O-vacancy defect in amorphous InGaZnO4, 168-atom sample no. 5, Fermi level at the conduction band minimum, against ½O2
functional: HSE06 (relaxed in HSE06)
remark: a learned potential made the glass; not checked against measurements; corrected for the glass's own relaxation
E_form (q = +2, most stable site): 2.44 eV